Task: estimate the PBE result for YSeS [P4/nmm] (wavelength: 633, thickness: 10).
Answer: least plasma energy over polarisations 0.97 eV, width of the clear window above the lowest plasmon 0.00 eV, reflectance at 633 nm 58 %, plasmonic quality −ε1/ε2 at 633 nm 0.00, lightness L* 65 and redness a* 20

Task: estimate the r2SCAN+rVV10 result for BiPtLi2 [F-43m].
Answer: density 10.23 g/cm³, energy above competing phases 1 meV/atom, cohesive energy 3.52 eV/atom and states at Fermi level 0.30 per eV per atom

Task: estimate the r²SCAN result for RbPaCl6 [F-43m].
Answer: calculated band gap 2.96 eV

Q: What does HSE06 give for NbInPb2O6 [Cm]?
A: The calculated band gap is 3.71 eV.

Task: estimate the r2SCAN+rVV10 result for WO3N2H4 [P3221].
Answer: net magnetic moment 0.00 μB per atom

Q: What does phonons alone in PBEsol, at 300 K give for BaAg2GaAs [I4mm]?
A: The mean free path of electrons at 300 K is 9.1 nm.

Q: What does r²SCAN give for RhPS [Pca21]?
A: The volume is 15.2 Å³ per atom.

Q: What does r2SCAN+rVV10 give for Tl5Se2I [I4/mcm]?
A: The hole mass in the heaviest direction is 0.51 mₑ, the holes' distance to the next band at their edge is 0.07 eV, the electrons' least distance to the next band, among the states near their edge is 0.03 eV and the holes' least distance to the next band, among the states near their edge is 0.01 eV.